Calculated properties

orthorhombic CaMn$_2$O$_3$ in No. 65, on the lattice of CaCu2O3 / r²SCAN / density of electronic states g(E) within roughly 0.2 eV on either side of the Fermi level 0.291 states/eV per atom / near-E$_F$ spin polarization -13.31 % / largest single-site spin moment (m$_{max}$) 3.209 μB